compound	symmetry	case	theory	result
MgHgS2	R-3m	-	LDA	directional harmonic mean hole mass ⟨1/m_h*⟩⁻¹ 0.945 mₑ
trigonal ordered ZrS1.25Te0.75	P3m1, No. 156	-	BEEF-vdW	near-Fermi-level density of states (DOS, window half-width ≈ 0.4 eV) 0.364 states/eV per atom
tetragonal Na3TaSe4	I-42m, No. 121	under 1.5 GPa	HSE	calculated minimum direct energy gap 3.439 eV
Ni5AuSn6	R-3	at 12 GPa	GGA-PBEsol	lowest zone-center optical phonon frequency (negative if imaginary) 69.51 cm^-1